DFT results

Crystal	Symmetry	System	Theory	Result
rock-salt LaS	#225	-	r2SCAN+D3(BJ)	DOS near EF (about ±0.2 eV) 0.534 states/eV per atom; average Fermi velocity 7.472 10⁵ m/s
Ti2CN	P4/mmm	on the lattice of Zr2CN	r2SCAN	DOS near EF (about ±0.2 eV) 0.434 states/eV per atom; average Fermi velocity 4.763 10⁵ m/s
VS2	-	sheet	LDA	DOS near EF (about ±0.2 eV) 0.950 states/eV per atom; highest spin moment of any atom 0.008 Bohr magnetons
Ga₄Sn₃Pb	#121	-	PBEsol	DOS near EF (about ±0.2 eV) 0.493 states/eV per atom
CdIn₂GeO₆	#187	at 2.5 GPa	r2SCAN	DOS near EF (about ±0.2 eV) 0.073 states/eV per atom
PtCo₂Ni	#156	-2.4% uniaxial strain along [1-100]	PW91	DOS near EF (about ±0.2 eV) 0.899 states/eV per atom; average Fermi velocity 3.524 10⁵ m/s; spin polarisation in the vicinity of the Fermi level -62.49 %; highest spin moment of any atom 1.791 Bohr magnetons; elastic strain energy 7.226 meV/atom; longitudinal stress in uniaxial tension (+) or compression (−) -7.872 GPa
CoPdNi₂Ge₄	#6	+1.5% uniaxial strain along [100], other dimensions held	PBEsol	DOS near EF (about ±0.2 eV) 0.319 states/eV per atom; elastic strain energy 1.770 meV/atom; longitudinal stress in uniaxial tension (+) or compression (−) 3.380 GPa
RuNi₂Cu₂	#12	-	PBEsol	DOS near EF (about ±0.2 eV) 1.140 states/eV per atom; spin polarisation in the vicinity of the Fermi level -19.71 %; highest spin moment of any atom 0.925 Bohr magnetons
WHfSSe3	P3m1	-	PBE+D3(BJ)	DOS near EF (about ±0.2 eV) 0.192 states/eV per atom
TiVO₄	#65	-	WC	DOS near EF (about ±0.2 eV) 0.483 states/eV per atom; spin polarisation in the vicinity of the Fermi level 99.05 %; highest spin moment of any atom 0.843 Bohr magnetons
SrCo₂As₂	#139	-	PBE	DOS near EF (about ±0.2 eV) 0.685 states/eV per atom; spin polarisation in the vicinity of the Fermi level 29.22 %; highest spin moment of any atom 0.452 Bohr magnetons
B2 LaZn	-	-	MS2	DOS near EF (about ±0.2 eV) 0.994 states/eV per atom; average Fermi velocity 4.366 10⁵ m/s
PdSnSb₂	#160	on the lattice of NiSnSb2	PBEsol	DOS near EF (about ±0.2 eV) 0.478 states/eV per atom; average Fermi velocity 7.205 10⁵ m/s
MoIrSi	#216	-	LDA	DOS near EF (about ±0.2 eV) 0.701 states/eV per atom; average Fermi velocity 3.994 10⁵ m/s
NiSi	#194	started as wurtzite	PBE	DOS near EF (about ±0.2 eV) 0.507 states/eV per atom; average Fermi velocity 6.844 10⁵ m/s; structural energy difference relative to the P213 form 382.2 meV/atom
Ta3W3N4	P4mm	-	LDA	DOS near EF (about ±0.2 eV) 0.287 states/eV per atom